* Au3 Bi4 Y3 (space group I-43d): r2SCAN+rVV10 net moment 0.00 μB/atom